Computed values

Task: estimate the r²SCAN result for ScZr4Te8 (R-3m, no. 166).
Answer: bulk modulus 44 GPa

Q: What does r²SCAN+rVV10 give for YZrSb (I4/mmm, no. 139)?
A: The energy of formation is -0.96 eV/atom.

Task: estimate the r²SCAN result for the (001) face of tetragonal β-Bi2O3.
Answer: surface energy 0.39 J/m2

Task: estimate the r²SCAN0 result for Mg31TiO32 (Pm-3m, no. 221).
Answer: density 3.72 g/cm³ and energy above competing phases 12 meV/atom

Q: What does a hydrogen-like model (on r²SCAN's band mass) give for interstitial Ag in Ga3AlO6 (P-1) (remark: a hydrogen-like estimate)?
A: The defect's donor level, below the conduction-band bottom is 0.04 eV.

Task: estimate the HSE06 result for Mg16Nb31SbO96 (P1).
Answer: theoretical band gap with spin-orbit coupling 4.69 eV

Q: What does r²SCAN+rVV10 give for a V(Mg)⁰ center in ordered MgTe0.8S0.2 (I-4m2, no. 119)?
A: The change of the net moment by a vacancy is 0.00 μB.

Task: estimate the r²SCAN+rVV10 result for Co3InSnS2 (R-3m, no. 166).
Answer: shear modulus 76 GPa and Young's modulus 188 GPa

Q: What does r²SCAN+rVV10 give for AcN (P63mc, no. 186)?
A: The density is 8.12 g/cm³, the energy above competing phases is 29 meV/atom and the cohesive energy is 5.64 eV/atom.

Task: estimate the the study of adsorption in HSE06+D4 (starting from r²SCAN+rVV10's structures) result for the (100) face of AgIn3As2Te2 (P-4m2, no. 115) (remark: on one of two sides that nearly tie).
Answer: adsorption energy of O by HSE06+D4 1.37 eV, adsorption energy of S by HSE06+D4 0.04 eV and adsorption energy of O less that of S by HSE06+D4 1.337 eV

Task: estimate the the study of a defect (r²SCAN, against HSE06's band edges) result for a Se(S) center in ordered ZnSe0.875S0.125 (F-43m, no. 216).
Answer: defect's formation energy in mid-gap, under the growth that favours it -0.13 eV and defect's formation energy in mid-gap on its cheapest site, under the growth that favours it -0.13 eV

Task: estimate the r²SCAN result for ZrN (P63/mmc, no. 194).
Answer: mean surface energy of the equilibrium shape 2.13 J/m², share of the equilibrium shape on its main form of face 50.9 %, flatness of the equilibrium shape 1, elongation of the equilibrium shape 1.29, sphericity of the equilibrium shape 0.93 and formation energy of a 5 nm particle -1.745 eV per atom